Simulation summary

CdKN2Y (P-4m2, no. 115) | PET-MAD-S 1.6 (machine-learned potential) | lowest q = 0 optical phonon frequency ν_opt (minus sign if imaginary) 59.75 cm^-1